Simulation summary

bare α-Al2O3(1-102), ordered monolayer of the sulfonic acid C10H5F17O3S (R-SO3H → RSO3* + H*, R = 1H,1H,2H,2H-perfluorodecyl, H* on a surface anion) | rev-vdW-DF2 (remark: not checked against measurements; a small difference, which magnifies errors) | energy change per molecule added on taking the packing density from 2.05 to 2.74 per nm² (negative if energy is released): -3.9 eV | energy change per molecule added on taking the packing density from 2.74 to 3.08 per nm² (negative if energy is released): -3.5 eV
AlN(10-10), with one F on each top Al and one H on each top N, surface F atom (bonded to Al, and to Hf of the adsorbate; accepting an H bond from N; level with the adsorbate-free surface's top heavy atom; one of 2 alike) beside intact adsorbed Hf(NMe2)4, coverage 1.08 per nm² | PBEsol ΔSCF on r2SCAN+rVV10 geometries (remark: its lab check passed, but had no case like this) | F 1s core ionization energy (relative to the vacuum level of the surface with no adsorbate, calibrated using one experimental peak): 691.76 eV
diamond cubic Si, selenium–arsenic defect pair (Se_Si–As_Si), charge 0, spin 1/2, about C3v symmetry, nucleus: Si with 4 Si at 2.36 Å, 4.46 Å from the atom with the most spin, mean of 3 alike | DD-PBE0 on HSE06 geometries (remark: probably depends on the cell's size; the isotropic part lacks core polarization) | isotropic hyperfine interaction with the ²⁹Si nucleus: -13.5 MHz | anisotropic ²⁹Si hyperfine constant b (A∥ = a + 2b): 0.06 MHz
I loss from SiI₂* to give SiI* and I* on the Si-terminated (101̄1) facet of hexagonal-phase MoSi₂ | optB88-vdW//rev-vdW-DF2 (remark: the same calculation in rev-vdW-DF2 missed its lab check; the surface itself rearranges) | Ea from the adsorbed reactant: 0.18 eV